Computed values

1. LaFe₂Si, (11-20)-oriented film, about 8 Å thick, orientation given in the ordered crystal's axes, with osmium in place of the outermost iron: HSE06 hybrid DFT density of states N(E) averaged over approximately E_F ± 0.2 eV 0.418 states/eV per atom, spin polarization near E_F -8.38 %, largest single-site spin moment (m_max) 2.693 μ_B
2. (110) HfPt₂Au surface in P4/mmm, slab thickness = 9.7 Å: r2SCAN+SOC density of states N(E) averaged over approximately E_F ± 0.2 eV 0.374 states/eV per atom